DFT results

Crystal & Space group & Method & Remark & Result \\
\hline
orthorhombic In$_2$Ga$_2$P$_3$Sb & Amm2 & PET-OMAD-S (machine-learned potential) & - & Debye temperature (elastic) 280.8 K \\
Sn3Ge4Se7 & C2/m & optB86b-vdW & doubtful: it includes the strain energy of another functional's geometry & enthalpy of formation -0.36 eV atom⁻¹ \\